r2SCAN molecular dynamics predicts that one impact of a neutral 4 eV Xe atom on bare Pt(111) slab (incident axis tilted 45° from the surface normal, two top-layer Pt atoms 1.69 and 0.41 Å off axis, slab T = 0 K) (remark: one trajectory, not a mean) has a greatest depth of the Xe (below the host's highest atom, negative above it) of -2.15 Å, a closest approach of the projectile to any Pt atom of 2.29 Å and a greatest recoil energy of any of the slab's Pt atoms of 0.58 eV.